DFT results

YSc2RhPd2Sn3 in Amm2 by DFT-r2SCAN -> unscreened free-electron (Drude) plasma energy 2.94 eV, lowest bare plasma energy over all polarisations 1.32 eV, energy of the lowest plasmon mode 14.33 eV, solar-weighted absorptance of an optically thick sample 48 %, T_lum (film thickness 10 nm) 19 %, bandwidth of hyperbolic dispersion 0.44 eV